Simulation summary

When MnF3 (C2/c) (transition: Curie) is calculated with PBE force theorem, mean field, the Curie point from molecular-field theory with force-theorem exchange constants is 167 K.